Simulation summary

cubic Rb₃NbTe₄ (I4̄3m) | r2SCAN+rVV10 | formation energy: -0.9 eV/atom